DFT results

* film of Ta2Se3(10-1) on OsSb2(101): r2SCAN+rVV10 (remark: this method failed a lab check: work of separation) separation work 0.77 J/m²
* film of YPt2(100) on Sr2Sn(001): r2SCAN+rVV10 minimum distance across the interface d_min 2.65 angstrom, interface dipole 1.91 eV
* TiGa3/AlN(0001) contact: DFT-r2SCAN interfacial energy 1.80 J/m²
* film of NiTe2(0001) on Mo(111): r2SCAN+rVV10 separation work 2.29 J/m², minimum distance across the interface d_min 2.62 angstrom, interfacial contact potential 0.70 eV
* film of Nd2O2Te(101) on Pb3O4(110): r2SCAN+rVV10 separation work 0.76 J/m², minimum distance across the interface d_min 2.42 angstrom, interface dipole -0.93 eV
* SiO2(101) [I-42d]/YOF(0001) heterointerface: r2SCAN+rVV10 with HSE06 band edges Ev(SiO2) - Ev(YOF) -1.02 eV, Ec(SiO2) - Ec(YOF) 0.15 eV
* Cu(111)/ThO2(110) (fluorite type) interface: r2SCAN+rVV10 with HSE06 band edges n-type barrier height 3.21 eV
* Fe in an hcp Co matrix (T = 500 K): DFT-r2SCAN grain boundary segregation free energy -0.314 eV, grain boundary segregation energy for the lowest-energy site -0.314 eV, misfit volume ΔV 1.346 Å^3
* VSi2/InAs(110) contact: DFT-r2SCAN interfacial energy 1.55 J/m²
* film of AlInP2(100) [zincblende (110)] on Sr2Nb2O7(010): r2SCAN+rVV10 separation work 1.23 J/m², minimum distance across the interface d_min 1.88 angstrom, interface dipole 1.97 eV
* film of cubic CdS(110) on ZnTe(110): r2SCAN+rVV10 separation work 1.03 J/m², closest atomic contact across the interface 2.33 angstrom, interface dipole 0.04 eV
* Pmmn CuTe(001) on Fd-3m LuRh2(111): r2SCAN+rVV10 separation work 1.97 J/m², minimum distance across the interface d_min 2.55 angstrom, interfacial contact potential 0.95 eV
* Cmcm CaAg(010) on P21/c As2Se3(010): r2SCAN+rVV10 minimum distance across the interface d_min 2.61 angstrom, interface dipole -2.01 eV
* ZnSnP2(100)/InGaP2(001) [zincblende (100)] heterointerface, fit 2: r2SCAN+rVV10 with dielectric-dependent hybrid r2SCAN band edges (remark: not checked against measurements) Ev(ZnSnP2) - Ev(InGaP2) 0.10 eV, Ec(ZnSnP2) - Ec(InGaP2) -0.02 eV
* Al3Sc(111)/BeAl2O4(101) (olivine type) interface: r2SCAN+rVV10 with HSE06 band edges n-type barrier height 4.00 eV
* film of Mg3Sb2(0001) on HfSe2(0001): r2SCAN+rVV10 separation work 0.69 J/m², minimum distance across the interface d_min 2.74 angstrom, interface dipole -2.06 eV